GGA-PBE gives Ag substituting for Cu in L10 AuCu [P4/mmm] (1 in 16) an a of 2.890 Å, a cell length c of 3.682 Å, an average of the 12 shortest interatomic distances from the doping site of 2.839 Å and an atomic volume change ΔΩ/Ω<sub>0</sub> of 1.282 %.
GGA-PBEsol gives ordered Cd<sub>0.5</sub>Hg<sub>0.5</sub>Se [P-4m2, No. 115] an a of 4.333 Å and a cell length c of 6.103 Å.
GGA-PBE gives ordered Cd<sub>0.2</sub>Zn<sub>0.8</sub>S<sub>0.8</sub>Se<sub>0.2</sub> [Imm2, No. 44] an a of 3.935 Å, a unit cell dimension b of 3.952 Å and a cell length c of 28.18 Å.
GGA-PBE gives a Mg dopant on an Al site in ordered Sc<sub>0.6</sub>Al<sub>0.4</sub>N [R-3m, No. 166] (Mg doping level: 16.7%) an a of 3.100 Å, a cell length c of 37.69 Å, an average of the 6 shortest interatomic distances from the doping site of 2.219 Å and an atomic volume change ΔΩ/Ω<sub>0</sub> of 1.376 %.
GGA-PBE gives fluorite-type NiSi<sub>2</sub> an a of 5.449 Å, a D<sub>calc</sub> of 4.716 g/cm3, an average nearest-neighbor distance ⟨d<sub>NN</sub>⟩ of 2.359 Å and a mean separation ⟨d⟩ between nickel and its 8 closest neighbors of 2.359 Å. Experimentally, it has a = 5.406 Å (cubic) and a density of 4.83 g/cm³ (cubic, 298 K).
GGA-PBE predicts that GeSc2SeTe3 [Imm2] has an a of 5.810 Å, a unit cell dimension b of 5.888 Å, a cell length c of 11.50 Å, a D<sub>calc</sub> of 5.270 g/cm3, an average nearest-neighbor distance ⟨d<sub>NN</sub>⟩ of 2.780 Å and a shortest interatomic distance of 2.578 Å.
GGA-PBEsol predicts that a (110) film of PtNiZn2 (about 9 Å thick ({101} on the underlying tetragonal axes)) has an a of 4.354 Å, a unit cell dimension b of 5.489 Å, an average nearest-neighbor distance ⟨d<sub>NN</sub>⟩ of 2.512 Å and an out-of-plane distance between the outermost atoms of 6.709 Å.
GGA-PBEsol gives a Ni dopant on a Cu site in CuSe<sub>2</sub> [Pa-3, No. 205] (1 in every 8 substituted) an a of 6.024 Å, an average of the 6 shortest interatomic distances from the doping site of 2.426 Å and an atomic volume change ΔΩ/Ω<sub>0</sub> of -1.150 %.